First-principles data

compound; space group; case; functional; remark; result
tetragonal CuSiP₂; I4̄2d; uniaxial strain ∥ [100]: -2.4%; PET-OMAD-S (machine-learned potential); -; "E_strain 0.422 meV atom⁻¹; applied uniaxial stress (σ > 0 for tension) -0.352 GPa"
Pt3S3TeSe2; Cm; +0.8% biaxial strain in the (001) plane; PET-OMat-S (machine-learned potential); doubtful: it relaxed to a cell whose proportions differ from the given one's by over 8%; "E_strain 0.604 meV atom⁻¹; average in-plane normal stress (+ tensile, − compressive) 0.559 GPa"
tetragonal Nb₄VRh₅; P4/mmm; under biaxial strain of +0.75% in the (001) plane; r2SCAN; doubtful; E_strain 1.953 meV atom⁻¹
cubic NbCr₃C₄; Pm3̄m; under biaxial strain of -2% in the (001) plane; SCAN+rVV10; doubtful; "E_strain 14.20 meV atom⁻¹; average in-plane normal stress (+ tensile, − compressive) -12.66 GPa"
rhombohedral Au₅Sn; R32; under biaxial strain of -1.5% in the (112̄0) plane; r2SCAN; doubtful; E_strain 2.658 meV atom⁻¹
orthorhombic BaCr₂O₅; Pmmn; uniaxial strain ∥ [001]: +3%; r2SCAN; -; "E_strain 1.664 meV atom⁻¹; applied uniaxial stress (σ > 0 for tension) 1.321 GPa"
triclinic C₈H₉NSe; P1̄; under biaxial strain of +0.75% in the (001) plane; rVV10; -; "E_strain 0.018 meV atom⁻¹; average in-plane normal stress (+ tensile, − compressive) 0.048 GPa"
monoclinic W₂Co₂NiRh; C2; under biaxial strain of +1.6% in the (001) plane; r2SCAN; doubtful; E_strain 10.66 meV atom⁻¹
tetragonal AuInS₂; P4₂/m; under biaxial strain of -0.5% in the (001) plane; CHGNet 0.3.0 (machine-learned potential); -; "E_strain 0.051 meV atom⁻¹; average in-plane normal stress (+ tensile, − compressive) -0.050 GPa"
tetragonal Mg₃BN₃ (magnesium boronitride); P4/mmm; under biaxial strain of +1% in the (001) plane; LDA; -; "E_strain 1.663 meV atom⁻¹; average in-plane normal stress (+ tensile, − compressive) 2.892 GPa"
orthorhombic Li₂MgBr₄; Cmmm; uniaxial strain ∥ [010]: -0.8%; LDA; -; "E_strain 0.196 meV atom⁻¹; applied uniaxial stress (σ > 0 for tension) -0.335 GPa"
cubic HfSiO₄ (hafnium orthosilicate); F4̄3m; uniaxial strain ∥ [110]: -2.4%; SCAN+rVV10; -; "E_strain 2.969 meV atom⁻¹; applied uniaxial stress (σ > 0 for tension) -1.623 GPa"
trigonal Na₂ThSb₂; P3̄m1; strained +1.5% in shear between [11̄00] and [112̄0]; SOGGA11; -; "E_strain 0.564 meV atom⁻¹; τ 0.288 GPa"
rhombohedral SrZnO₂ (strontium zincate); R3̄m; under biaxial strain of +1% in the (101̄0) plane; MACE-MPA-0 (machine-learned potential); -; "E_strain 1.557 meV atom⁻¹; average in-plane normal stress (+ tensile, − compressive) 1.275 GPa"
keatite (silicon dioxide); -; strained +3.6% in shear between [001] and [110]; PBEsol; -; "E_strain 1.529 meV atom⁻¹; τ 0.996 GPa"
monoclinic SnSiO₄; Cc; strained +3% in shear between [001] and [010]; r2SCAN; -; "E_strain 0.218 meV atom⁻¹; τ 0.160 GPa"